Simulation summary

With DFT-PBEsol, we obtain for the (010) surface of TiRuO4 [Cmmm] (6.6 Å film) a work function of 5.62 eV.
With DFT-PBEsol, we obtain for the TiNbO4(100) surface [I-4m2] (5.9 Å film) a work function of 3.55 eV.
With DFT-PBE, we obtain for the rock-salt scandium nitride(001) surface [Fm-3m] (20.3 Å film) a work function of 3.59 eV.
With DFT (LDA), we obtain for the (001) surface of orthorhombic NiGe [Pnma] (11.7 Å film) a work function of 4.54 eV.
Calculations on the Sc3CoC4(100) surface [Immm] (6.8 Å film) with DFT-PBEsol yield a work function of 3.62 eV.
With DFT-PBEsol, we obtain for the Mn2PdNi(110) surface [P4/mmm] (8.1 Å film) a work function of 4.63 eV.
Calculations on an ultrathin sheet of nickel(II) sulfide (NiS) with DFT-PBE yield a work function of 4.92 eV.
Calculations on the (010) surface of ZrNiSi2 [Pmn21] (11.3 Å film) with DFT (LDA) yield a work function of 3.74 eV.
Calculations on the MgPb(110) surface [P4/mmm] (13.1 Å film) with DFT-PBE yield a work function of 3.82 eV.
With DFT-PBE, we obtain for a neutral S vacancy in a sheet of HfS2 (36-atom cell) a work function of 4.89 eV.
Calculations on the B1 indium nitride(001) surface (18.6 Å film) with optB88-vdW (remark: doubtful) yield a work function of 4.43 eV.
With DFT-PBEsol, we obtain for the YInN2(110) surface [P4/mmm] (7.2 Å film) a work function of 3.90 eV.